First-principles data

1. amorphous InGaZnO4 (cooled at 3 K/ps), metal with the most spin at an O vacancy (charge +1): LAK on r2SCAN geometries (remark: not checked against measurements; a learned potential made the glass; the isotropic part lacks core polarization; such forms are almost never the stable ones; some sites may ionize in a larger cell) isotropic ⁶⁹Ga hyperfine coupling (mean over 19 sites where that is Ga) 1832 MHz, isotropic ⁶⁹Ga hyperfine coupling (lowest of 19 sites where that is Ga) 553 MHz, isotropic ⁶⁹Ga hyperfine coupling (highest of 19 sites where that is Ga) 3176 MHz, scatter (1σ) of the isotropic ⁶⁹Ga hyperfine coupling (over 19 sites where that is Ga) 708 MHz
2. perovskite SrHfO₃ with 2 Ta substituting for Hf and 1 Sr vacancy per 8 formula units, most stable configuration found, fully relaxed, P1 symmetry, pseudocubic a ≤ b ≤ c: DFT (LDA) (remark: not checked against measurements; the cell is polar, so this may be a frozen ferroelectric's response; includes local shifts around the defects) ionic polarization from formal charges 3.9 μC/cm²
3. the gas-phase dissociative electron attachment e⁻ + TaOCl2 → TaCl2 + O⁻: B2GP-PLYP-D3(BJ)//ωB97X-D3(BJ) (remark: not checked against measurements; a ground state's spin is unsure) thermochemical threshold energy at 0 K 6.89 eV
4. gas-phase formation of Rh(HCOO)(CO)₂ and CH₃CHCH₂ from Rh(CH₂CHCH₂)(CO)₂ and HCOOH by protonolysis: ωB97X-D3(BJ) Rh-C distance (reacting bond in the first reactant) 2.17 Å, Rh-C Mayer bond order (reacting bond in the first reactant) 1.51, Hirshfeld charge on the Rh in the first reactant 0.16 e, H-O distance (reacting bond in the second reactant) 0.97 Å, H-O Mayer bond order (reacting bond in the second reactant) 0.95
5. a-SiO₂ (4.1 OH/nm²), reaction O-[C3H9Si]* + MoF6 → O-MoF5* + [C3H9Si]F at a full inhibitor layer of (dimethylamino)trimethylsilane (bound by SiMe3(NMe2) + H* → SiC3H9* + C2H7N; 2.8 per nm²), less one molecule per cell,, cell footprint 1.45 nm²: HSE06-D3(BJ)//r2SCAN+rVV10 (remark: not checked against measurements; one patch of a glass that a learned potential made; the separated products may be too high; the slab has a lower form) reaction energy (from the separated reactants to the separated products) -0.05 eV
6. aluminum- and chlorine-doped TiO₂ of the α-PbO₂ type (2 Al in place of titanium and 2 Cl in place of oxygen in 8 formula units), energetically preferred among sampled configurations, mechanically free: HSE06 on r2SCAN+rVV10 geometries (remark: the same calculation in r2SCAN+rVV10 missed its lab check; the α-PbO2-type cell is partly reconstructed; these methods wrongly put other TiO2 phases below rutile; the α-PbO2-type cell's phonons weren't tested) energy relative to the rutile phase 42.9 meV per formula unit
7. zinc-blende SiGe (F-43m), interstitial Fe, an ordered alloy, charge +1, spin 3/2, about C3v symmetry, nucleus: Si with 4 Ge at 2.40 Å, 4.58 Å from the atom with the most spin, mean of 6 alike: DD-PBE0 on HSE06 geometries net spin on the atom (in its Voronoi cell) 0.006 electrons
8. m-hafnium dioxide, N on the O site neighboring Si on the Hf site, charge +3, on the O site with 3 Hf at 2.04 to 2.14 Å, atom: N with 2 O at 1.42 to 1.46 Å, 1 Si at 1.82 Å and 1 Hf at 2.55 Å, part of the defect: HSE06 ΔSCF on r2SCAN geometries (remark: such values missed their lab check) core-level N 1s binding-energy shift (relative to N on O's site at charge -1) 7.00 eV
9. magnesia (MgO) (Fm-3m), N on the O site, charge +2, spin 1/2, about C2v symmetry, nucleus: Mg with 5 O at 2.01 to 2.11 Å and 1 N at 2.33 Å, 2.33 Å from the atom with the most spin, mean of 2 alike: DD-PBE0 on HSE06 geometries (remark: this charge is never the stable one) quadrupole coupling eQVzz/h of ²⁵Mg 5.56 MHz, net spin on the atom (in its Voronoi cell) 0.022 electrons
10. cassiterite (stannic oxide), Ni on the Sn site, neutral defect, directionally averaged: PBEsol (partly with r2SCAN force constants) + T-matrix and Boltzmann transport (remark: the same calculation in r2SCAN missed its lab check) threshold defect concentration (lowering the lattice thermal conductivity at 300 K by 10%) 4.5e+19 cm⁻³, threshold defect concentration (lowering the lattice thermal conductivity at 300 K by 50%) 7.6e+20 cm⁻³
11. the aqueous equilibrium [Al(H2O)6]³⁺ + C6H12NO4⁻ ⇌ [Al(C6H13NO4)(OH)(H2O)4]²⁺ + H2O, ligand, in any protonation state: bicinate: PBE0-D3(BJ)/SMD//B3LYP-D4 with no outer waters (remark: the same calculation in ωB97M-V/SMD missed its lab check; the method's mean absolute error on like measurements is 8.8 log units) log10 of the binding constant at 25 °C 20.2
12. splitting of CHCHCO* into co-products C₂H₂* and CO* on the (211) face of rhodium: harmonic transition-state theory on RPBE//rev-vdW-DF2 log10 of the forward rate constant in s⁻¹ (200 °C) 8.6, log10 of the forward rate constant in s⁻¹ (300 °C) 9.4, log10 of the forward rate constant in s⁻¹ (400 °C) 10.0, log10 of the backward rate constant in s⁻¹ (300 °C, per site at unit coverages) -1.6